Dy2Co(SO4)2(TeO3)2 [P-1], at 300 kelvin by r2SCAN+U -> lattice thermal conductivity 2.2 W/(m K), isotopically pure lattice thermal conductivity 2.2 W/(m K), lattice thermal conductivity in 100 nm grains 1.8 W/(m K), lattice thermal diffusivity 1.0 mm²/s, heat capacity weighted anharmonic linewidth percent of frequency 2.3